formula  space group  case  theory  result  observed
Zr2VCN2  Imm2  -  PBEsol  cell parameter a 3.144 Å; b-axis lattice constant 4.486 Å; lattice parameter c 9.402 Å; theoretical density 6.847 g/cm³; average distance from each atom to its closest neighbor 2.169 Å; shortest interatomic distance 2.070 Å  -
La5Ag  P4/mmm  Cd_Ag defect, 1 in every 4 substituted  r²SCAN  cell parameter a 3.820 Å; lattice parameter c 13.99 Å; average bond length at the dopant site (8 nearest neighbors) 3.344 Å; relative change in volume per atom 0.946 %  -
Cd5Hg3Se2Te6  Pmm2  Sb_Te defect (site 2 of 4), 1 in every 12 substituted  r²SCAN  cell parameter a 4.582 Å; b-axis lattice constant 18.44 Å; lattice parameter c 6.369 Å; average bond length at the dopant site (4 nearest neighbors) 2.760 Å; relative change in volume per atom -0.341 %  -
SnPt4S10  P-1  -  r2SCAN+rVV10  cell parameter a 3.570 Å; b-axis lattice constant 8.243 Å; lattice parameter c 10.86 Å  -
Sc3CP  Cmcm  S_C defect, 1 in every 6 substituted  r²SCAN  cell parameter a 3.560 Å; b-axis lattice constant 11.13 Å; lattice parameter c 8.587 Å; average bond length at the dopant site (6 nearest neighbors) 2.486 Å; relative change in volume per atom 2.231 %  -
LaZnNiGe2  I-4m2  -  r²SCAN  cell parameter a 4.186 Å; lattice parameter c 10.37 Å; theoretical density 7.459 g/cm³; average distance from each atom to its closest neighbor 2.617 Å; shortest interatomic distance 2.464 Å  -
ZnGa4Al5  P-1  -  PBEsol  cell parameter a 2.879 Å; b-axis lattice constant 2.886 Å; lattice parameter c 19.75 Å  -
Cs2NaCeCl6  Fm-3m  -  PBEsol  cell parameter a 10.86 Å  a = 10.946 Å (cubic elpasolite, 300 K)
FeNi4  I4/m  -  r²SCAN  cell parameter a 5.536 Å; lattice parameter c 3.518 Å; theoretical density 8.952 g/cm³; average distance from each atom to its closest neighbor 2.466 Å; mean nearest-neighbour (NN) distance of iron for a coordination number of 12 2.481 Å  Fe0.2Ni0.8 (alloy, fcc, Fm-3m): density = 8.65 g/cm³ (298 K)
AuSnBi  P3m1  Li_Sn defect, 1 in every 9 substituted  r²SCAN  cell parameter a 4.161 Å; lattice parameter c 5.279 Å; average bond length at the dopant site (3 nearest neighbors) 2.757 Å; relative change in volume per atom -2.690 %  -
SrLaTi2O6  Pmn2_1  H_O defect (site 3 of 4), 1 in every 24 substituted  r²SCAN  cell parameter a 7.855 Å; b-axis lattice constant 5.540 Å; lattice parameter c 5.555 Å; average bond length at the dopant site (2 nearest neighbors) 2.028 Å; relative change in volume per atom 0.220 %  -
BaNi2Cu3  Cmcm  -  r²SCAN  cell parameter a 10.16 Å; b-axis lattice constant 7.947 Å; lattice parameter c 4.896 Å  -
Cd2Zn3Se2Te3  Cm  I_Se defect (next to 2 Cd and 2 Zn), 1 in every 6 substituted  r²SCAN  cell parameter a 14.44 Å; b-axis lattice constant 4.374 Å; lattice parameter c 10.70 Å; average bond length at the dopant site (4 nearest neighbors) 2.959 Å; relative change in volume per atom 3.454 %  -
W3Mo5  Im-3m  Pb_Mo defect (next to 8 Mo), 1 in every 20 substituted  r²SCAN  cell parameter a 6.340 Å; average bond length at the dopant site (8 nearest neighbors) 2.828 Å; relative change in volume per atom 1.172 %  -
Cu5Al  P3m1  Zn_Al defect (site 1 of 2), 16.7% Zn-doped  r²SCAN  cell parameter a 2.602 Å; lattice parameter c 24.63 Å; average bond length at the dopant site (12 nearest neighbors) 2.587 Å; relative change in volume per atom -0.312 %  -
LaBiO4  P2_1/c  S_O defect (site 4 of 4), 1 in every 16 substituted  r²SCAN  cell parameter a 8.151 Å; b-axis lattice constant 5.778 Å; lattice parameter c 8.039 Å; average bond length at the dopant site (2 nearest neighbors) 2.491 Å; relative change in volume per atom 4.138 %  -
ilmenite-type ZnTiO3  R-3  Pd substituting for Zn, 1 in 8  HSE06  cell parameter a 5.081 Å; lattice parameter c 14.00 Å; average bond length at the dopant site (6 nearest neighbors) 2.194 Å; relative change in volume per atom 1.175 %  -
Mg2SeI2  -  Cl_Se defect in a sheet, 1 in every 9 substituted  r²SCAN  cell parameter a 4.058 Å; distance between the outermost atomic planes 6.616 Å; average bond length at the dopant site (6 nearest neighbors) 2.943 Å; relative change in area per atom 0.865 %  -
RhPt3Sb8  R-3  -  r²SCAN  cell parameter a 9.183 Å; lattice parameter c 11.20 Å  -
ZrRh6Ge4  P-6m2  Sn_Ge defect (6-fold site), 8.33% Sn-doped  r²SCAN  cell parameter a 7.173 Å; lattice parameter c 3.764 Å; average bond length at the dopant site (6 nearest neighbors) 2.602 Å; relative change in volume per atom 1.603 %  -
SbTeBr  C2/m  -  r2SCAN+D3(BJ)  cell parameter a 15.01 Å; b-axis lattice constant 4.182 Å; lattice parameter c 7.195 Å  -
ilmenite-type magnesium metasilicate  -  Y_Mg defect, 1 in every 8 substituted  r²SCAN  cell parameter a 4.774 Å; lattice parameter c 13.89 Å; average bond length at the dopant site (6 nearest neighbors) 2.255 Å; relative change in volume per atom 4.282 %  -
BeZn8Te9  R3m  long dopant–dopant distance  HSE06  cell parameter a 12.89 Å; lattice parameter c 21.19 Å; minimum Be–Be separation 7.064 Å  -
Li3AlGa2O6  C2/m  Ni substituting for Li (site 2 of 2), 1 in 12  r²SCAN  cell parameter a 5.023 Å; b-axis lattice constant 8.603 Å; lattice parameter c 5.150 Å; average bond length at the dopant site (6 nearest neighbors) 2.194 Å; relative change in volume per atom 1.583 %  -
La2Au4ZnGa3  C222  -  r²SCAN  cell parameter a 6.337 Å; b-axis lattice constant 6.347 Å; lattice parameter c 10.34 Å  -
Sc4RuZn  P4/mmm  -  r²SCAN  cell parameter a 3.267 Å; lattice parameter c 11.47 Å; theoretical density 4.697 g/cm³; average distance from each atom to its closest neighbor 2.802 Å; mean nearest-neighbour (NN) distance of zinc for a coordination number of 8 2.845 Å  -
Pt5S8Se2  P-3m1  Sb_S defect (site 1 of 4), 1 in every 24 substituted  r2SCAN+D3(BJ)  cell parameter a 3.609 Å; lattice parameter c 25.16 Å; average bond length at the dopant site (3 nearest neighbors) 2.594 Å; relative change in volume per atom -0.697 %  -
Hf7TiC8  C2/m  Sc_Hf defect (site 4 of 4), 7.14% Sc-doped  r²SCAN  cell parameter a 11.29 Å; b-axis lattice constant 6.518 Å; lattice parameter c 5.639 Å; average bond length at the dopant site (6 nearest neighbors) 2.324 Å; relative change in volume per atom -0.002 %  -
CsAuF6 (cesium hexafluoroaurate)  R-3m  -  HSE06  cell parameter a 8.180 Å; lattice parameter c 8.182 Å; theoretical density 4.663 g/cm³; average distance from each atom to its closest neighbor 2.059 Å; shortest interatomic distance 1.895 Å  -
Pb4SeTe3  Pmmm  -  r²SCAN  cell parameter a 4.551 Å; b-axis lattice constant 6.477 Å; lattice parameter c 9.109 Å  -
Rh6BSn4  P6_3/mmc  P_B defect, 1 in every 4 substituted  r²SCAN  cell parameter a 5.611 Å; lattice parameter c 13.99 Å; average bond length at the dopant site (6 nearest neighbors) 2.243 Å; relative change in volume per atom 1.690 %  -
Nb2O5 (niobium pentoxide)  P-1  Ni_Nb defect, 1 in every 8 substituted  r²SCAN  cell parameter a 3.848 Å; b-axis lattice constant 3.958 Å; lattice parameter c 6.631 Å; average bond length at the dopant site (6 nearest neighbors) 1.896 Å; relative change in volume per atom -1.686 %  -